DFT results

We ran r2SCAN meta-GGA on the sodium lanthanum vanadium oxide NaLaVO4 (P4/nmm) and found that its net spin moment is 0.00 μ_B/atom.
When Mg3CTe (Pm-3m) is calculated with r2SCAN+rVV10, the net spin moment is 0.00 μ_B/atom.
We ran r2SCAN meta-GGA on intermetallic Ir2Ga2Sn (Pbcn) and found that its net spin moment is 0.00 μ_B/atom.
We ran r2SCAN meta-GGA on intermetallic Y7Mg13 (P4/nmm) and found that its net spin moment is 0.00 μ_B/atom.